At the r2SCAN+rVV10 level, a substrate-free ZrO2 film with a thickness of 6 cation layers, cut parallel to the (001) plane of the polar Pca21 crystal (polar axis along c, 1×2 supercell (53 Å²) with 2 OH⁻ adsorbed on the positive surface and 2 H⁺ on the negative, 1 Sn substituting for Zr in the positive surface's outermost cation layer) (remark: not checked against measurements) shows a solution energy (taking up rutile SnO2 and giving off monoclinic ZrO2) of -0.086 eV per Sn.